First-principles data

With r²SCAN+rVV10, we obtain for a surface O atom (bonded to 3 Zn; 2.7 Å below the adsorbate-free surface's top heavy atom) beside intact adsorbed acetylacetone (enol) on wurtzite ZnO(10-10) bearing 11.9 F per nm² after fluorination (surface coverage 0.75 nm⁻²) (remark: the surface is metastable, as it has a lower form; at best metastable, as a reacted form is lower; a bond of the surface opens) a shortest O–Zn bond length of 1.87 Å and a largest bond length d(O–Zn) of 1.91 Å.